Calculated properties

[r2SCAN+rVV10] monolayer AgAlP2S6 with a CuInP2S6-type structure, relaxed from a polar start, dipole pointing up (remark: not checked against measurements; it has no polar well): valence band maximum relative to the vacuum above (at M) = -6.080 eV, conduction band minimum at Γ relative to the top vacuum level = -3.595 eV
[r2SCAN+rVV10] a bilayer of PtSSe (Se-Pt-S from the bottom) on GaS in AbbA BaC stacking, sites lettered from the bottom, anions in capitals, strained to a common lattice (remark: not checked against measurements): E_VBM − E_vac (top-side vacuum, k at 0.20 of Γ→K) = -6.642 eV, contribution of layer 1 from the bottom to the valence band maximum = 7 %, contribution of layer 2 from the bottom to the valence band maximum = 93 %, CB edge position (0.77 of the way from the zone centre to K) vs. top vacuum level = -4.904 eV, CBM weight on layer 1 from the bottom = 1 %, CBM weight on layer 2 from the bottom = 99 %